DFT results

Crystal  Theory  Energy per unit interface area [J/m2]
Si(001) contacted by ErSi, with Sb segregated at the interface  r2SCAN  0.95
ScCu2Ga on AlN(0001)  r2SCAN  1.26
MoNi4 on ZnO(10-10)  r2SCAN  2.12
Ge(111) contacted by YCu₅  r2SCAN  0.21
In₂AsP(110) contacted by MoNi₃  r2SCAN  0.49
O-terminated diamond(110) contacted by NiGe  r2SCAN  0.30
Si(001) contacted by TiSi₂, with Bi segregated at the interface  r2SCAN  1.69
6H-SiC(0001̄) contacted by ScIn₃  r2SCAN  1.15
GaP(001) contacted by Pd₂B  r2SCAN  0.63
ZnO(0001̄) contacted by Be₂Fe  r2SCAN  -2.39
SiGe(001) contacted by Ir  r2SCAN  -0.89
Pt2Si on CdZnTe2(110)  r2SCAN  1.01
TiNi2Ga on N-terminated diamond(001)  r2SCAN  2.44
3C-SiC(001) contacted by PdAs₂  r2SCAN  1.20
Ge(110) contacted by PdH  r2SCAN  -0.35
AlP(001) contacted by Y  r2SCAN  -2.26
InP(110) contacted by PdCu₃  r2SCAN  0.61
YPt2 on Ge(111)  r2SCAN  0.48
Ga₂AsP(001) contacted by V₅Si₃  r2SCAN  1.28
c-BN(001) contacted by V₃Sb  r2SCAN  3.62
6H-SiC(0001̄) contacted by YPt₃  r2SCAN  0.95
SiGe(001) contacted by TiAl₃  r2SCAN  1.01
ZnS(110) contacted by Ni₃Ge  r2SCAN  1.60
AlSb(001) contacted by TiAl  r2SCAN  0.98